[RPBE//r2SCAN+rVV10] Si(111) with a full layer of H, one on each top Si atom, etch step (*Si)GeH2(OH) + HF(g) → *SiH + GeH2F(OH)(g) (HF breaking the last Ge-Si back bond), 1.15 nm² slab cell (remark: not checked against measurements): adsorption energy of the reactant in the initial state, negative when bound = -0.29 eV, reaction energy from the separated reactants to the separated products = -0.49 eV, ΔE from separated reactants to adsorbed products, prior to desorption = -0.32 eV, desorption energy (E_des) of the gas-phase product = -0.17 eV
[r2SCAN+rVV10] α-cristobalite SiO₂(101) surface with a single-silanol density of 4.9 nm⁻², reaction O-SiHCl2* + H2O → O-SiHCl(OH)* + HCl (co-reactant's ligand exchange; following O-H* + SiHCl3 → O-SiHCl2* + HCl; the grafted Si is bonded to one O of the surface), in-plane supercell area 1.63 nm² (remark: not checked against measurements): ΔE_ads before reaction (negative if bound) = -0.67 eV, reaction energy from separated reactants to separated products = -0.41 eV, energy of the adsorbed products relative to the separated reactants, before desorption = -0.76 eV, E_des of the gaseous product = 0.35 eV